Simulation summary

MoSbF6 (space group P-3) by r2SCAN meta-GGA (remark: not the ground state) → magnetic moment 0.4 Bohr magnetons per atom
YMn2Sn2 (space group I4/mmm) by WC (remark: not the ground state) → magnetic moment 1.4 Bohr magnetons per atom
Fe4Ir2GaSi (space group P-4m2) by MVS → magnetic moment 1.5 Bohr magnetons per atom
AgNiI4 (space group C2) by HLE16 → magnetic moment 0.0 Bohr magnetons per atom
L12 Fe3Ga, -1% uniaxial deformation along [110] by DFT-LDA → magnetic moment 1.7 Bohr magnetons per atom
gadolinium orthogallate (space group Pm-3m) by HSE06 hybrid DFT → magnetic moment 1.4 Bohr magnetons per atom
CuMnO2 (space group P-1) by MS2 → magnetic moment 0.0 Bohr magnetons per atom
CrFe2Pt (space group I-4m2) by DFT-LDA (remark: doubtful) → magnetic moment 0.6 Bohr magnetons per atom
Ca2CrO3Cl (space group P4/nmm) by r²SCAN+rVV10 → magnetic moment 0.4 Bohr magnetons per atom
CdMnTe2 (space group Cm), -1% biaxial strain in the (001) plane by r2SCAN meta-GGA → magnetic moment 0.0 Bohr magnetons per atom
FePtCuNi2 (space group Cm), ordered, space group R3m, 40% unlike pairs by DFT (PBEsol) → magnetic moment 0.8 Bohr magnetons per atom
MgCo2 (space group Fd-3m) by r2SCAN meta-GGA → magnetic moment 1.1 Bohr magnetons per atom
NiPd2Fe (space group P4/mmm) by r2SCAN meta-GGA → magnetic moment 1.2 Bohr magnetons per atom
AuFeClBr3 (space group P1) by revM11 → magnetic moment 0.0 Bohr magnetons per atom
AgFeSnSe4 (space group Imma) by HSE06 hybrid DFT → magnetic moment 0.1 Bohr magnetons per atom
RuCoCuAl (space group P4mm), shear strain of +3% between the [001] and [110] directions by PBEsol+SOC → magnetic moment 0.4 Bohr magnetons per atom